Calculated properties

Formula  Symmetry  System  Theory  Result  expt.
ordered AlAs0.5P0.5  No. 123  m/n superlattice, m = 1, n = 1  PBE  mass density 3.799 g/cm3; mean distance to the closest neighbouring atom 2.588 Å; cell length a 3.674 Å; cell length c 5.177 Å; P–neighbour distance averaged over the 6 closest atoms 2.595 Å; As–neighbour distance averaged over the 6 closest atoms 2.595 Å  -
rock-salt magnesium sulfide  No. 225  -  r2SCAN  mass density 2.671 g/cm3; mean distance to the closest neighbouring atom 2.597 Å; cell length a 5.195 Å; S–neighbour distance averaged over the 6 closest atoms 2.597 Å  density = 2.68 g/cm³ (cubic, 298 K), a = 5.19 Å (cF8)